DFT results

MgPbSe2 (Amm2, no. 38)
functional: DFT (LDA)
remark: doubtful: it includes the strain energy of another functional's geometry
E_f: -0.69 eV atom⁻¹

CdSiO3 (cadmium metasilicate) (R-3c, no. 167)
functional: DFT-HSE06
E_f: -1.97 eV atom⁻¹
expt.: CdSiO3 (phase not stated): formation enthalpy -1189 kJ/mol (298 K)

NbW2O6 (P42/mnm)
functional: r²SCAN+rVV10
remark: doubtful: it includes the strain energy of another functional's geometry
E_f: -2.25 eV atom⁻¹

antiperovskite SnCa3O (Pm-3m, no. 221)
functional: WC
E_f: -1.84 eV atom⁻¹